We ran harmonic transition-state theory on rev-vdW-DF2 on the reaction Ni(iPr-dad)* → Ni* + iPr-dad* on Ni/Si-terminated NiSi(111) (iPr-dad: 1,4-diisopropyl-1,4-diazabutadiene) (remark: this method missed its lab check on barriers; the barrier may be too low, as DFT didn't follow the whole path; the barrier may be far too high, as the path may not begin at the reactant's lowest pose) and found that its log10 of the rate constant of the forward reaction in s⁻¹ at 200 °C is 2.0, its log10 of the rate constant of the forward reaction in s⁻¹ at 300 °C is 3.9 and its log10 of the rate constant of the forward reaction in s⁻¹ at 400 °C is 5.3.
When the reaction Ru(cyclo[CH2CHCHCHCHCH])* → Ru* + cyclo[CH2CHCHCHCHCH]* on Ru(10-15) is calculated with harmonic transition-state theory on RPBE//rev-vdW-DF2 (remark: DFT didn't follow the whole path), the log10 of the rate constant of the forward reaction in s⁻¹ at 200 °C is -2.4, the log10 of the rate constant of the forward reaction in s⁻¹ at 300 °C is 0.2, the log10 of the rate constant of the forward reaction in s⁻¹ at 400 °C is 2.1 and the log10(k_rev/s⁻¹) at 300 °C, per site at unit coverages is 0.3.
When the reaction Ti(N(CH3)2)2Cl2* → Ti(CH3NCH2)(N(CH3)2)Cl2* + H* on Al-terminated Al3Ti(110) is calculated with harmonic transition-state theory on RPBE//rev-vdW-DF2, the log10 of the rate constant of the forward reaction in s⁻¹ at 200 °C is -3.2, the log10 of the rate constant of the forward reaction in s⁻¹ at 300 °C is -0.3, the log10 of the rate constant of the forward reaction in s⁻¹ at 400 °C is 1.7, the log10(k_rev/s⁻¹) at 300 °C, per site at unit coverages is 3.9 and the log₁₀ of the surface reaction probability per collision from the gas phase at 300 °C is -21.3.
When the reaction Rh(C2H4)* → Rh* + C2H4* on Si-terminated MnP-type RhSi(011) (axes b < a < c) is calculated with harmonic transition-state theory on r2SCAN+rVV10//rev-vdW-DF2 (remark: the same calculation in rev-vdW-DF2 missed its lab check on barriers), the log10 of the rate constant of the forward reaction in s⁻¹ at 200 °C is -1.5, the log10 of the rate constant of the forward reaction in s⁻¹ at 300 °C is 0.9, the log10 of the rate constant of the forward reaction in s⁻¹ at 400 °C is 2.6 and the log10(k_rev/s⁻¹) at 300 °C, per site at unit coverages is 7.1.
We ran harmonic transition-state theory on optB88-vdW//rev-vdW-DF2 on the splitting of surface-bound RhF into adsorbed rhodium and fluorine atoms on Rh(111) (remark: the same calculation in rev-vdW-DF2 missed its lab check on barriers) and found that its log10 of the rate constant of the forward reaction in s⁻¹ at 200 °C is 5.3, its log10 of the rate constant of the forward reaction in s⁻¹ at 300 °C is 6.6, its log10 of the rate constant of the forward reaction in s⁻¹ at 400 °C is 7.5 and its log10(k_rev/s⁻¹) at 300 °C, per site at unit coverages is 12.0.
When the reaction Al(Cp)* → Al* + (Cp)* on Al-terminated Al3Ta(110) is calculated with harmonic transition-state theory on r2SCAN+rVV10//rev-vdW-DF2 (remark: the same calculation in rev-vdW-DF2 missed its lab check on barriers), the log10 of the rate constant of the forward reaction in s⁻¹ at 200 °C is 8.6, the log10 of the rate constant of the forward reaction in s⁻¹ at 300 °C is 9.4, the log10 of the rate constant of the forward reaction in s⁻¹ at 400 °C is 9.9, the log10(k_rev/s⁻¹) at 300 °C, per site at unit coverages is 8.4 and the log₁₀ of the surface reaction probability per collision from the gas phase at 300 °C is 0.0.
When the reaction Si2H6* + I* → SiH3SiH2* + HI* on Si-terminated Mo3Si(110) is calculated with harmonic transition-state theory on optB88-vdW//rev-vdW-DF2 (remark: the same calculation in rev-vdW-DF2 missed its lab check on barriers; an adsorbate has partly split), the log10 of the forward rate constant in s⁻¹ at 200 °C, per site at unit coverages is -1.1, the log10 of the forward rate constant in s⁻¹ at 300 °C, per site at unit coverages is 1.6, the log10 of the forward rate constant in s⁻¹ at 400 °C, per site at unit coverages is 3.4 and the log10(k_rev/s⁻¹) at 300 °C, per site at unit coverages is 6.9.
We ran harmonic transition-state theory on r2SCAN+rVV10//rev-vdW-DF2 on TiF3* ⟶ TiF2* + F* at the Al-terminated (110) facet of γ-phase TiAl (remark: the same calculation in rev-vdW-DF2 missed its lab check on barriers; the energy of spin polarization is rev-vdW-DF2's; the slab's lower magnetic state isn't used) and found that its log10 of the rate constant of the forward reaction in s⁻¹ at 200 °C is 3.8, its log10 of the rate constant of the forward reaction in s⁻¹ at 300 °C is 5.5, its log10 of the rate constant of the forward reaction in s⁻¹ at 400 °C is 6.6 and its log10(k_rev/s⁻¹) at 300 °C, per site at unit coverages is 10.0.
When decomposition of surface-bound Ti(CH3) to Ti* and CH3* on N/Ti-terminated TiN (100) is calculated with harmonic transition-state theory on RPBE//rev-vdW-DF2, the log10 of the rate constant of the forward reaction in s⁻¹ at 200 °C is 1.5, the log10 of the rate constant of the forward reaction in s⁻¹ at 300 °C is 3.5, the log10 of the rate constant of the forward reaction in s⁻¹ at 400 °C is 5.0 and the log10(k_rev/s⁻¹) at 300 °C, per site at unit coverages is 11.0.
When the reaction CH3CHC* → CH2CHC* + H* on Si-terminated TaSi2(10-12) is calculated with harmonic transition-state theory on r2SCAN+rVV10//rev-vdW-DF2 (remark: the same calculation in rev-vdW-DF2 missed its lab check on barriers), the log10 of the rate constant of the forward reaction in s⁻¹ at 200 °C is 3.7, the log10 of the rate constant of the forward reaction in s⁻¹ at 300 °C is 5.3 and the log10 of the rate constant of the forward reaction in s⁻¹ at 400 °C is 6.4.
We ran harmonic transition-state theory on RPBE//rev-vdW-DF2 on the reaction CH3CH2CH2CH3* → CH3CH2CH2CH2* + H* on Al-terminated θ-CuAl2(001) (remark: the reactant is unbound in this method, so this means little) and found that its log10 of the rate constant of the forward reaction in s⁻¹ at 200 °C is -4.0, its log10 of the rate constant of the forward reaction in s⁻¹ at 300 °C is -1.2 and its log10 of the rate constant of the forward reaction in s⁻¹ at 400 °C is 0.8.
When the elementary step CH3CH2CH3* + * → CH3CHCH3* + H* on NiSi2(111) with Si termination is calculated with harmonic transition-state theory on r2SCAN+rVV10//rev-vdW-DF2 (remark: the same calculation in rev-vdW-DF2 missed its lab check on barriers), the log10 of the rate constant of the forward reaction in s⁻¹ at 200 °C is -1.8, the log10 of the rate constant of the forward reaction in s⁻¹ at 300 °C is 0.6, the log10 of the rate constant of the forward reaction in s⁻¹ at 400 °C is 2.3, the log10(k_rev/s⁻¹) at 300 °C, per site at unit coverages is -3.9 and the log₁₀ of the surface reaction probability per collision from the gas phase at 300 °C is -12.3.
We ran harmonic transition-state theory on RPBE//rev-vdW-DF2 on the decomposition of surface-bound OCHCHCO to surface-bound OCCHCO and hydrogen adatom on Co(0001) and found that its log10 of the rate constant of the forward reaction in s⁻¹ at 200 °C is 11.8, its log10 of the rate constant of the forward reaction in s⁻¹ at 300 °C is 12.1, its log10 of the rate constant of the forward reaction in s⁻¹ at 400 °C is 12.3, its log10(k_rev/s⁻¹) at 300 °C, per site at unit coverages is 8.4 and its log₁₀ of the surface reaction probability per collision from the gas phase at 300 °C is -3.5.
We ran harmonic transition-state theory on rev-vdW-DF2 on the reaction Mo((CH3)3CN)2(NH)* → Mo((CH3)3CN)(NH)* + (CH3)3CN* on Mo/N-terminated β-Mo2N(001) (remark: this method missed its lab check on barriers; the program warned about an electronic state) and found that its log10 of the rate constant of the forward reaction in s⁻¹ at 200 °C is 1.1, its log10 of the rate constant of the forward reaction in s⁻¹ at 300 °C is 3.1, its log10 of the rate constant of the forward reaction in s⁻¹ at 400 °C is 4.5 and its log10(k_rev/s⁻¹) at 300 °C, per site at unit coverages is 1.5.
When decomposition of adsorbed Rh(CH2CHCH2)(CO)2 to adsorbed Rh(CO)2 and adsorbed CH2CHCH2 on Al/Rh-terminated RhAl(110) is calculated with harmonic transition-state theory on rev-vdW-DF2 (remark: this method missed its lab check on barriers), the log10 of the rate constant of the forward reaction in s⁻¹ at 200 °C is 8.6, the log10 of the rate constant of the forward reaction in s⁻¹ at 300 °C is 9.4, the log10 of the rate constant of the forward reaction in s⁻¹ at 400 °C is 10.1, the log10(k_rev/s⁻¹) at 300 °C, per site at unit coverages is 6.2 and the log₁₀ of the surface reaction probability per collision from the gas phase at 300 °C is 0.0.
We ran harmonic transition-state theory on r2SCAN+rVV10//rev-vdW-DF2 on the decomposition of surface-bound CH3CH(CH3)O to surface-bound CH3C(CH3)O and hydrogen adatom on W(110) (remark: the same calculation in rev-vdW-DF2 missed its lab check on barriers) and found that its log10 of the rate constant of the forward reaction in s⁻¹ at 200 °C is 5.6, its log10 of the rate constant of the forward reaction in s⁻¹ at 300 °C is 6.9, its log10 of the rate constant of the forward reaction in s⁻¹ at 400 °C is 7.8 and its log10(k_rev/s⁻¹) at 300 °C, per site at unit coverages is 3.7.